We ran DFT-LDA on a P_{C} center in CSi5 (C2/m, #12) (1 of 6 replaced) (remark: doubtful: it includes the strain energy of another functional's geometry) and found that its energy of substitution is -1.25 eV.

We ran GGA-PBEsol on a Cl_{O} center (site 1 of 3) in ScLuAl2O6 (P-3m1, #164) (1 of 18 replaced) and found that its calculated widest DOS gap near the Fermi level EF is 3.610 eV and its calculated E_LUMO − E_HOMO is 0.000 eV.